Calculated properties

According to LDA on r2SCAN+rVV10 geometries, a free-standing (100) film of 6 cation layers cut from antipolar orthorhombic (Pbca) HfO2 (indexed on a 10.0 × 5.2 × 5.0 Å cell, with 2 × (O added as a peroxide) on each face per 26 Å² cell) (remark: not checked against measurements; the bare film is only metastable) has a reaction energy per O added to the bare film as a peroxide from O2 (negative if favourable) of -0.219 eV.